DFT results

PET-OMAD-S (machine-learned potential) run on HgCd2MgTe4 [Amm2], neutral tellurium vacancy (next to 2 Cd and 2 Hg), 32-atom cell, from the pure elements finished: E_f = 1.8 eV
vdW-DF2 run on Mg2Ir5AlB2 [P4/mbm] finished: density of states N(E) averaged over approximately EF ± 0.4 eV = 0.281 states/eV per atom
SOGGA11 run on Y2SiS [I41/amd] (remark: doubtful: it includes the strain energy of another functional's geometry) finished: E_f = -1.6 eV atom⁻¹
DFT (LDA) run on Ga5MgO8 [F-43m] finished: density of states N(E) averaged over approximately EF ± 0.4 eV = 0.085 states/eV per atom
LDA (VWN) run on CuSrSb [P6_3/mmc] finished: density of states N(E) averaged over approximately EF ± 0.4 eV = 0.247 states/eV per atom
MACE-MPA-0 (machine-learned potential) run on Mo2Ge3 [C2/m], neutral germanium vacancy (site 3 of 3), 30-atom cell, Mo-rich finished: E_f = 2.3 eV
SevenNet-l3i5 (machine-learned potential) run on Pd2IrMg6 [P-3m1] finished: lowest q = 0 optical phonon frequency ν_opt (minus sign if imaginary) = 45.74 1/cm
LAK run on Cr8Nb3Ta [P-4m2] (remark: doubtful: it includes the strain energy of another functional's geometry) finished: E_f = 0.4 eV atom⁻¹
DFT-HSE06 run on CdMg2Se3 [Cc], iodine substitutional on selenium (site 2 of 3), 1 in 18 (remark: doubtful: it includes the strain energy of another functional's geometry) finished: energy of substitution = 2.1 eV
DFT-r2SCAN run on TmH3 [P6_3/mmc], (0001)-oriented surface, 12.8 Å film (remark: doubtful: the cell isn't fully relaxed) finished: work function = 5.2 eV
SevenNet-0 (machine-learned potential) run on Nb5Co6Pt [Immm] (remark: doubtful: it relaxed to a cell whose proportions differ from the given one's by over 8%) finished: max. Γ phonon freq. (computed cell) = 184.2 1/cm
DFT-PBEsol run on Al2In3P4As [Imm2], (010)-oriented surface, 4.1 Å film finished: E_vac − E_CBM = 3.7 eV
r2SCAN+D3(BJ) run on AuRh2La2 [Cmmm], neutral gold vacancy, 25-atom cell, from the pure elements finished: E_f = 2.2 eV
DFT-PBEsol run on Al4Pd3Y2Mg [P-4m2], copper substitutional on palladium (8-fold site), 1 in 12 finished: energy of substitution = 1.4 eV
mTASK run on Ga4In2P3As3 [P1], neutral gallium vacancy (next to 1 As and 3 P), 24-atom cell finished: calculated energy separation between the highest filled and lowest empty states = 0.000 eV
optB86b-vdW run on Ga3Pt4Y2Si [P-4m2], lead substitutional on silicon, 1 in 4 finished: density of states N(E) averaged over approximately EF ± 0.4 eV = 0.480 states/eV per atom
DFT (LDA) run on In2SnTe [I-42d], Bi substituting for Sn, 1 in 8 (remark: doubtful: it includes the strain energy of another functional's geometry) finished: energy of substitution = 0.1 eV
optB86b-vdW run on Ge2STe [R3m], (11-20)-oriented surface, 8.0 Å film (remark: doubtful: it includes the strain energy of another functional's geometry) finished: E_surf = 0.4 J m-2
rVV10 run on Ni2SrGe2 [I4/mmm] finished: density of states N(E) averaged over approximately EF ± 0.2 eV = 0.621 states/eV per atom
optPBE-vdW run on AlIn3N3As [Pm], tellurium substitutional on arsenic, 1 in 4 finished: density of states N(E) averaged over approximately EF ± 0.4 eV = 0.169 states/eV per atom
DFT-r2SCAN run on Co2Al5 [P63/mmc], Sn substituting for Al (next to 10 Al and 3 Co), 1 in 20 finished: density of states N(E) averaged over approximately EF ± 0.4 eV = 0.264 states/eV per atom
N12 run on La8AgCu2 [C2/m], (110) surface, 5.0 Å film (remark: doubtful: it includes the strain energy of another functional's geometry) finished: E_surf = 0.9 J m-2
r2SCAN+SOC run on Ag3MgBa3 [P-1], neutral magnesium vacancy, 28-atom cell, from the pure elements (remark: doubtful: it includes the strain energy of another functional's geometry) finished: E_f = 0.7 eV
DFT-PBEsol run on La6PAs5 [C2/m], (010)-oriented surface, 12.9 Å film finished: work function = 3.4 eV
DFT-r2SCAN run on In8Au2Ir2Ca3Sr [Cm] finished: mean bond length at the Sr site for 13-fold coordination = 3.433 angstrom, mean bond length at the Ca site for 13-fold coordination = 3.371 angstrom
DFT-r2SCAN run on Ca3Hf2ZrAs6 [C2/m] finished: density of states N(E) averaged over approximately EF ± 0.4 eV = 0.124 states/eV per atom
DFT-r2SCAN run on MoLaO4 [C2/c] finished: average volume per atom = 14 Å3/atom
HSEsol run on Sn2Al3FeY3 [P-62m], (10-10)-oriented surface, 18.6 Å film finished: work function = 3.4 eV
DFT (LDA) run on BiInAu [P6_3mc], (10-10)-oriented surface, 7.8 Å film finished: density of states N(E) averaged over approximately EF ± 0.2 eV = 0.440 states/eV per atom
DFT-HSE06 run on HgMgTe2 [P3m1], lithium substitutional on magnesium, 1 in 9 (remark: doubtful: it includes the strain energy of another functional's geometry) finished: energy of substitution = 1.1 eV
DFT-HSE06 run on Ga3AlP2SbAs [P1] finished: average volume per atom = 23 Å3/atom
DFT-HSE06 run on Ni2NbHfSi4 [P4mm] (remark: doubtful) finished: largest local magnetic moment (spin contribution) = 0.588 μB